First-principles data

At the r2SCAN meta-GGA level, the nonpolar orthorhombic Pbcn polymorph of HfO2 at an Zn cation fraction of 9.38% and a compensating O-vacancy site fraction of 4.69% (zero stress, one Hf29Zn3O61 special quasirandom structure (SQS)) (remark: not checked against measurements) shows a shortest lattice parameter of the pseudocubic cell of 4.905 angstrom, a length of the middle pseudocubic axis of 5.223 angstrom and a longest pseudocubic lattice constant of 5.729 angstrom.